Simulation summary

We ran HSE06 ΔSCF on r2SCAN+rVV10 geometries on an N atom (bonded to 2 C and Ta, and to Hf of the surface) of intact adsorbed Ta(NMe2)5 on a-HfO2 functionalized with OH at 6.7 groups/nm² (coverage 0.84 per nm²) (remark: its lab check passed, but had no case like this; one small patch, and a learned potential made the glass; a bond of the surface opens) and found that its EB(N 1s) (adsorbate-free surface E_vac = 0, calibrated to one experimental line) is 402.72 eV.

We ran r2SCAN ΔSCF on r2SCAN+rVV10 geometries on a surface N atom (bonded to 2 Si, and to B of the adsorbate; 0.2 Å below the adsorbate-free surface's top heavy atom) beside reacted BF3 (split into BF2 (on N and Si) and F (on Si)) on clean (0001) surface of β-Si3N4 (coverage 0.67 per nm²) (remark: its lab check passed, but had no case like this; the surface is metastable, as it has a lower form; other products may be lower) and found that its EB(N 1s) (adsorbate-free surface E_vac = 0, calibrated to one experimental line) is 404.34 eV, its N 1s chemical shift referenced to the substrate's own N 1s line is 1.70 eV, its initial-state N 1s chemical shift referenced to the substrate signal is 1.18 eV and its core-hole screening contribution to the N 1s BE shift relative to the substrate signal is 0.52 eV.

We ran PBEsol ΔSCF on r2SCAN+rVV10 geometries on an N atom (in C8H17CoN2; bonded to 2 C and Co; accepting an H bond from O; one of 2 alike) of the adsorbed product of the step O-H* + Co(iPr-amd)2 → O-Co(iPr-amd)* + HiPr-amd (iPr-amd = N,N'-diisopropylacetamidinato) on (101) surface of α-cristobalite SiO2 with a single-silanol density of 4.9 nm⁻² (coverage 0.61 per nm²) (remark: its lab check passed, but had no case like this; the product may have lower forms) and found that its EB(N 1s) (adsorbate-free surface E_vac = 0, calibrated to one experimental line) is 403.45 eV.